Computed values

With r2SCAN, we obtain for the neutral lead self-interstitial (Pb_i) in triclinic Pb7S5Se2 (space group P-1, No. 2) (28-atom cell, chemical potentials of the pure elements) a defect formation enthalpy ΔHf of 2.65 eV. With PBEsol, we obtain for tetragonal Ga3CrTi4(100) (space group I4/mmm, No. 139) (4.3 Å thin film) a surface energy of 1.85 J/m2.